Calculated properties

formula & space group & case & theory & remark & vertical emission energy if radiative (electron capture at charge +1) [eV] & vertical photoionization energy (electron release from charge 0) [eV] \\
\hline
monoclinic HfO2 & P21/c & F on O's site next to interstitial H, on the O site with 3 Hf neighbours at a mean 2.08 Å, net spin 1 μB at charge +1 and 0 μB at charge 0, in a metastable form at charge +1 & DD-r2SCAN & one charge is never the lowest (negative U); such values missed their lab check & 1.55 & 5.67 \\